PBEsol run on CrZn4 in I4/m, (110) surface, 8.4 Å film finished: calculated energy gap = 0.0 eV
rSCAN run on Mg3Sc4Al in P4/mmm, neutral point defect Sc_Al, 32 atoms per supercell, pure elements as reference (remark: doubtful: it includes the strain energy of another functional's geometry) finished: formation energy = 1.4 eV
MS-B86bl run on Hf3TaSe8 in P2/m, two-dimensional structure, 1 ML (remark: doubtful: it includes the strain energy of another functional's geometry) finished: formation energy from the elements = -1.2 eV atom⁻¹
LAK run on M-type LuTaO4, point defect Nb_Lu, 1 out of 4 finished: total magnetic moment per cell = 2 Bohr magnetons, maximum local spin moment = 1.506 Bohr magnetons
r²SCAN+D3(BJ)-ATM run on Sr3B2O6 in R-3c, point defect Ge_B, 1 out of 8 finished: total magnetic moment per cell = 1 Bohr magnetons, maximum local spin moment = 0.119 Bohr magnetons
PET-OMat-S (machine-learned potential) run on Zr4CuC2N in R-3m, neutral point defect N_C, 32 atoms per supercell, pure elements as reference (remark: doubtful: the cells may differ in a second way, such as a distortion that only some of them made, so their differences needn't come from the stated change) finished: formation energy = -1.8 eV
PBEsol run on Sc4IrCu2In in R-3m, (11-20) surface, 11.6 Å film finished: DOS near E_F (about ±0.2 eV) = 0.730 states/eV per atom
HSE06 run on Mg3AuZn2 in P4/mmm, (110)-oriented surface, 7.0 Å thick (remark: doubtful: it includes the strain energy of another functional's geometry) finished: specific surface energy = 0.8 J/m^2
PBEsol run on Mo9PtNiCu in P4mm, point defect W_Mo (next to 8 Mo and 4 Ni), 1 out of 36 finished: ΔE_sub = 0.1 eV
mTASK run on HfTi2Se, (110) film, about 10 Å thick (on the ordered crystal's own axes) finished: DOS near E_F (about ±0.2 eV) = 0.510 states/eV per atom
r²SCAN run on HfTeSe4, point defect Br_Se (next to 2 Hf and 1 Te) in a sheet, 1 out of 24 finished: a = 3.901 Å, b-axis lattice constant = 6.848 Å, height difference Δz between the highest and lowest atoms = 3.186 Å, mean distance between the dopant and its 3 nearest neighbours = 2.935 Å, per-atom area change ΔA/A_0 = 1.652 %
r²SCAN run on Ga3PAsSb in P21, Sn substituting for Sb, 1 in 8 finished: calculated max. energy gap near E_F = 0.411 eV, calculated occupied-unoccupied gap = 0.000 eV
r²SCAN run on SiBiTe3, neutral point defect V_Te in a sheet, simulation box of 30 atoms finished: calculated max. energy gap near E_F = 1.079 eV, calculated occupied-unoccupied gap = 1.079 eV
r²SCAN+SOC run on RhSb in Pnma finished: DOS near E_F (about ±0.2 eV) = 0.390 states/eV per atom
HSE06 run on YPO4 in P6222 finished: a = 5.716 Å, lattice parameter c = 12.92 Å, density = 2.506 g/cc, mean nearest-neighbour distance = 1.625 Å, mean bond length at the P site for 4-fold coordination = 1.528 Å [measured: YPO4 (I41/amd): density 4.31 g/cm³]
WC run on SrLaAgTe3 in P2_1/m finished: hole effective mass m_h* harmonically averaged over directions = 0.432 mₑ
r²SCAN run on Ni5CuGe2 in Pbam, point defect Si_Ge, 1 out of 8 finished: a = 4.990 Å, b-axis lattice constant = 9.967 Å, lattice parameter c = 3.577 Å, mean distance between the dopant and its 12 nearest neighbours = 2.479 Å, change in average atomic volume = -0.702 %
AM05 run on V5W4Ru in P4/mmm, (110)-oriented surface, 8.6 Å thick (remark: doubtful: it includes the strain energy of another functional's geometry) finished: specific surface energy = 3.4 J/m^2
HSE06 run on Na2H4AlO4Cl in P4/nmm, neutral Cl interstitial, 48-atom cell, from the pure elements (remark: doubtful: it includes the strain energy of another functional's geometry) finished: formation energy = 2.4 eV
TM run on Y8CN3 in R-3m, neutral point defect V_C, simulation box of 48 atoms finished: DOS near E_F (about ±0.4 eV) = 0.816 states/eV per atom
DD-r²SCANH run on BaSrAl4O8 in P-31m finished: calculated max. energy gap near E_F = 8.162 eV, calculated occupied-unoccupied gap = 8.162 eV
r²SCAN+rVV10 run on TiSnS2Se2 in P3m1, neutral point defect V_Ti (site 2 of 2), simulation box of 48 atoms (remark: doubtful: the cell, or its vacuum, may be too small for this result) finished: calculated occupied-unoccupied gap = 0.096 eV
vdW-DF3-opt1 run on CaPt3P in Pm finished: DOS near E_F (about ±0.4 eV) = 0.453 states/eV per atom
HSE06 run on Rb2SrSn2S4 in C2/m finished: mean bond length at the Rb site for 12-fold coordination = 3.781 Å
LDA run on Ti2W2C3 in C2/m, (110)-oriented surface, 8.7 Å thick finished: vacuum work function = 3.6 eV
mTASK run on Ag2HgO4 in I41/a, neutral Ag vacancy, 28-atom cell finished: total magnetic moment per cell = 3.002 Bohr magnetons, maximum local spin moment = 0.610 Bohr magnetons
PET-OMat-S (machine-learned potential) run on SrCaIrAuIn4 in P1 finished: bulk modulus B = 56 GPa
r²SCAN run on SrAg9Zn3 in C2/m, neutral point defect V_Zn (10-fold site), simulation box of 26 atoms finished: DOS near E_F (about ±0.4 eV) = 0.316 states/eV per atom
HSE06 run on Ir2AuZn3 in P4/mmm, (110)-oriented surface, 4.4 Å thick finished: DOS near E_F (about ±0.2 eV) = 0.599 states/eV per atom
HSE06 run on AgAlSiTeSe3 in P1 finished: density = 4.724 g/cc, mean nearest-neighbour distance = 2.395 Å, a = 5.851 Å, b-axis lattice constant = 6.024 Å, lattice parameter c = 6.626 Å, mean bond length at the Te site for 3-fold coordination = 2.636 Å
MACE-MPA-0 (machine-learned potential) run on Ba3Ni2O6 in I4/mmm finished: atomic volume = 16 Å3/atom
PBEsol run on CaScS2 in R-3m, point defect Mg_Ca, 1 out of 7 finished: ΔE_sub = 1.8 eV